Calculations on CPSn₂Ti₄ (space group No. 164) (1 + 1 superlattice) with DFT-PBEsol yield a ΔH_f of -0.81 eV/atom.
With DFT-r2SCAN, we obtain for BaAg2Sb2 (space group I4/mmm) a volume of 27.8 A^3/atom.